Computed values

According to SCAN, Sn₂GeSi₂₁ (Cm, monoclinic) (remark: doubtful: it includes the strain energy of another functional's geometry) has a ΔH_mix relative to SnSi₇ (Cm) and GeSi₇ (Cm) of -1.865 meV/atom.